DFT results

4H-SiC, gold incorporated on the silicon sublattice, 4H polytype, charge -1, spin 1, on the hexagonal site of Si, about Cs symmetry, nucleus: C with 4 Si at 1.87 to 1.89 Å, 4.78 Å from the atom with the most spin, mean of 2 alike
functional: HSE06
remark: the ground state is unsure
principal ¹³C hyperfine coupling constant of smallest magnitude: 6.87 MHz
principal ¹³C hyperfine coupling constant of intermediate magnitude: 6.96 MHz
largest-magnitude principal component of the carbon-13 HFC tensor: 12.0 MHz
core-polarization contribution to the ¹³C isotropic hyperfine coupling constant: -1.61 MHz

diamond (C), mercury substitutional, charge +1, spin 3/2, about Td symmetry, nucleus: C with 4 C at 1.54 to 1.56 Å, 2.56 Å from the atom with the most spin, mean of 12 alike
functional: HSE06
principal ¹³C hyperfine coupling constant of smallest magnitude: 2.53 MHz
principal ¹³C hyperfine coupling constant of intermediate magnitude: 3.68 MHz
largest-magnitude principal component of the carbon-13 HFC tensor: 3.73 MHz
core-polarization contribution to the ¹³C isotropic hyperfine coupling constant: -0.65 MHz